DFT results

* CuLaSiSe4 (space group No. 82): r²SCAN+rVV10 crystal density 5.31 g/cm3, crystal binding energy relative to isolated atoms 4.52 eV/atom